DFT results

| formula | symmetry | system | theory | remark | surface energy [J/m2] |
|---|---|---|---|---|---|
| KAgSn3 | I4mm | (103) surface | r2SCAN+rVV10 | - | 0.58 |
| AcCaZn2 | No. 225 | (111) surface | r²SCAN | - | 0.84 |
| AlFe8 | No. 148 | (11-23) surface | r²SCAN | - | 2.53 |
| FeSe5Sm2Sr | No. 140 | (213) surface | r²SCAN | - | 0.54 |
| GeHf3 | No. 86 | (130) surface | r2SCAN+rVV10 | - | 2.23 |
| Ag2CuFeO4 | No. 10 | (100) surface | r2SCAN+U | may be polar | 1.49 |
| CaHg3Mg8Se12 | No. 1 | (100) surface | r²SCAN | may be polar | 0.61 |
| YSc2Mg2 | I4/mmm | (110) surface | r²SCAN | - | 1.07 |
| Be15GaP32Sn16 | No. 81 | (211) surface | r²SCAN | - | 1.00 |
| CrMgO4 | No. 12 | (110) surface, different surface termination, without spin polarization | r²SCAN | - | 0.42 |
| SSeTi | No. 11 | (001) surface | r2SCAN+D4 | - | 0.14 |
| Cl7K3Mg2 | No. 139 | (100) surface | r2SCAN+rVV10 | - | 0.30 |
| MoO4Zr | No. 141 | (111) surface | r2SCAN+U+rVV10 | - | 1.56 |
| CdSe3Zn2 | No. 36 | (100) surface | r2SCAN+rVV10 | - | 0.48 |
| Ca4N4Sn | No. 2 | (111) surface | r²SCAN | - | 1.05 |
| Ba6BiP3 | No. 11 | (10-3) surface | r²SCAN | - | 0.46 |
| SnGeTe2 | Pm | (010) surface | r²SCAN | - | 0.23 |
| Bi3O36ScTa12 | No. 8 | (001) surface | r²SCAN | - | 1.07 |
| AgIn7Rb2 | No. 115 | (113) surface | r²SCAN | - | 0.46 |
| Be8Cd7P32Sn16Zn | No. 81 | (111) surface | r²SCAN | may be polar | 0.87 |
| Bi3Sr2 | No. 52 | (100) surface | r²SCAN | - | 0.43 |
| HfO5Te | No. 9 | (31-1) surface | r2SCAN+rVV10 | may be polar | 1.57 |
| Mn2TeO6 | P42/mnm | (110) surface | r2SCAN+U | - | 0.83 |
| AlCo6Mn5 | No. 65 | (110) surface | r²SCAN | - | 2.40 |
| CdN2Si | No. 33 | (210) surface | r2SCAN+rVV10 | may be polar | 2.12 |
| Ga3NbZr4 | No. 140 | (310) surface | r²SCAN | - | 1.97 |
| rhombohedral AlPd | - | (10-11) surface | r2SCAN+rVV10 | - | 1.91 |
| In3Rh2Sc3 | No. 189 | (11-20) surface | r²SCAN | - | 1.35 |
| ordered La4Sn0.25Si2.75 | No. 81 | (100) surface | r²SCAN | - | 1.03 |
| β-AuTi3 | No. 223 | (321) surface | r²SCAN | - | 2.17 |
| Cu8Ge | I4/mmm | (411) surface | r²SCAN | - | 1.49 |
| B7F56InSn16 | No. 8 | (111) surface | r2SCAN+rVV10 | perhaps lowered by a distortion | 0.29 |